DFT results

B₂Cs₂Ga₂O₇ [P3̄1c, No. 163] | HSE06 hybrid DFT | theoretical smallest valence-to-conduction band separation at the same k-point: 5.89 eV